Computed values

r2SCAN+rVV10 shifted to the HSE06 gap run on GdAgNa₂Br₆ (C2) finished: RI (long-wavelength limit) = 1.77, high-frequency dielectric constant ε_∞ = 3.14, refractive index at 589 nm = 1.80, Δn(λ → ∞) = 0.019, Δn(589 nm) = 0.021, constringence = 39
DFT-r2SCAN run on Bi₂AlZr₃Hf₃ (P-62m) finished: density of states at the Fermi level with spin-orbit coupling = 0.20 per eV per atom
r2SCAN+U run on Mo₂CuCaBa₂F₁₄ (C2/c) finished: magnetic moment at the Cu site = -0.74 μ_B, magnetic moment at the Mo site = 1.69 μ_B
DFT-r2SCAN run on RhZr₂Ge₂ (C2/m) finished: (ρλ)_max (worst transport axis) = 28.4 ×10⁻¹⁶ Ω m²